Formula  Symmetry  System  Functional  Remark  Electron effective mass [m0]
hexagonal WMoS4  P-6m2, #187  +1.2% isotropic strain within the (0001) plane  PBE+D3(BJ)  -  0.66
tetragonal PbSnF2Br2  P4mm, #99  -  DFT-PBE  -  0.41
monoclinic GaAlBN3  Cm, #8  under 16 GPa  rev-vdW-DF2  -  0.56
rhombohedral Ba2BiTaO6  -  -  DFT-PBEsol  -  0.48
trigonal HfSiC2  P3m1, #156  -  DFT (LDA)  -  0.70
trigonal InGaAlP3  P3m1, #156  -  PBE+D3(BJ)  -  0.20
monoclinic BiNbTe5  Pm, #6  -  DFT (LDA)  doubtful  2.04
Ga3Al3P2As4  P3m1  -  DFT-PBE  doubtful  0.11
monoclinic WMo3S4Se4  Pm, #6  +2% isotropic strain within the (001) plane  GFN1-xTB (tight binding)  doubtful: it relaxed to a cell whose proportions differ from the given one's by over 8%  0.83
ZrSiO4  P-421m  at 2.5 GPa  DFT (LDA)  -  2.31
orthorhombic Ga2Al2Sb3As  Amm2, #38  -  DFT-PBE  doubtful: the gap is so narrow that the bands may be inverted  0.03
ScInGa2O6  R3  +0.75% biaxial strain in the (0001) plane  DFT-r2SCAN  -  0.30
tetragonal Pb2SnTiO6  P4mm, #99  -  DFT-PBE  -  0.46
trigonal Ga3AlIn2N6  P31m, #157  under uniaxial strain of -3% in the [1-100] direction  mBJ  -  0.23
trigonal Ti2Si3C5  P3m1, #156  -  GLLB-SC  -  0.81
tetragonal ZrHfO4  I-4m2, #119  (001)-plane biaxial strain: +3%, cell clamped out of plane  DFT-PBEsol  -  0.66